(110) surface of silicon with every outermost atom terminated by a single hydrogen atom, etch step (*Si)(*SiH)2SiH + Br2(g) → (*SiH)2SiHBr + *SiBr (Br2 breaking the Si-Si back bond), supercell cross-section 1.25 nm²; HSE06-D3(BJ)//r2SCAN+rVV10 (remark: not checked against measurements); reaction energy (from the separated reactants to the product): -1.65 eV
monoclinic gallium oxide, lithium-on-gallium substitution neighboring an iron-on-gallium substitution, charge +1, spin 3, on the Ga site with 4 O at a mean 1.84 Å and the Ga site with 6 O at a mean 2.00 Å, about C1 symmetry, nucleus: O with 2 Ga at 1.89 to 2.01 Å and 1 Li at 1.92 Å, 3.54 Å from the atom with the most spin; HSE06; net p spin on the atom (in its PAW sphere): 0.658 electrons
OH-terminated α-cristobalite SiO2(101) with 4.9 single Si-OH groups per nm², band of the O-H stretch of weakly hydrogen-bonded OH bonded to Si (the lower in wavenumber of 2 such; 2 modes per cell) at the reacting site before the step O-H* + SiMe3(OEt) → O-SiMe2(OEt)* + CH4, supercell cross-section 1.6 nm²; rev-vdW-DF2 (remark: such values missed their lab check in r2SCAN+rVV10); harmonic wavenumber (intensity-weighted mean): 3539 cm-1
amorphous InGaZnO_x (In/Ga/Zn molar ratio 5/1/6), metal atom (of those within 4 Å) whose 1s level changes most at interstitial H (charge +1); r2SCAN (remark: such values missed their lab check; a learned potential made the glass; some sites aren't minima in HSE06; some sites include a lasting rearrangement of the glass); size of the quadrupole coupling C_Q of ⁶⁷Zn (mean over 17 sites where that is Zn): 23.0 MHz; size of the quadrupole coupling C_Q of ⁶⁷Zn (lowest of 17 sites where that is Zn): 10.3 MHz; size of the quadrupole coupling C_Q of ⁶⁷Zn (highest of 17 sites where that is Zn): 34.2 MHz; scatter (1σ) of the size of the quadrupole coupling C_Q of ⁶⁷Zn (over 17 sites where that is Zn): 7.0 MHz
SiH3N(CH3)2(ads) → N(CH3)2(ads) + SiH3(ads) on Si-terminated MoSi2(112) (tetragonal phase) precovered with 16.9×10¹⁴ Si atoms/cm², cell cross-section 1.24 nm^2; rev-vdW-DF2 (remark: this method missed its lab check on clean surfaces' barriers; the surface itself rearranges; the layer has a lower arrangement that the search missed; the layer rearranges into a lower form than its reference); activation barrier from the adsorbed reactant: 0.46 eV
2H-tungsten diselenide, selenium vacancy neighboring an oxygen-on-selenium substitution, 2H polytype, at the measured lattice, charge 0, C3v symmetry, local vibrational mode: the 2nd highest of 2, 2-fold degenerate; PBEsol; harmonic wavenumber: 487 cm-1
bare Si0.5Ge0.5(100), with buckled dimers (p(2×2)), F atom (in BF2; bonded to B; one of 2 alike) of reacted BF3 (split into BF2 (on Ge) and F (on Si)), coverage 0.82 per nm²; HSE06 ΔSCF on r2SCAN+rVV10 geometries (remark: not checked against measurements; one random arrangement of the alloy; other products may be lower); core-level F 1s binding-energy shift (relative to F bonded to B in gaseous BF3): -2.74 eV
F-terminated monoclinic HfO2(001) (7.6 bridging F/nm²), C atom (bonded to 3 H and Si; one of 3 alike) of intact adsorbed SiMe3(NMe2), surface coverage 0.95 nm⁻²; r2SCAN on r2SCAN+rVV10 geometries (remark: one of several forms of this termination; the surface is metastable, as it has a lower form); Bader charge of C (ground state): -0.76 e; Bader charge of C (with the core hole, counting its charge): -1.40 e; adsorbate's gain of Bader electrons with the core hole (which overstates the charge transfer): 0.07; range of the initial-state C 1s shifts over the like atoms (highest less lowest): 0.18 eV